Task: estimate the ωB97M-V/SMD//B3LYP-D4 with no outer waters result for aqueous [Rh(SO4)(H2O)5]⁺ (octahedral, singlet, ligand bound by 1 sulfuryl O; ligand, in any protonation state: sulfate).
Answer: Wiberg bond index between Rh and the ligand's sulphuryl O 0.46, WBI_min(Rh–OH2) 0.31 and maximum Rh–OH₂ Wiberg bond index 0.39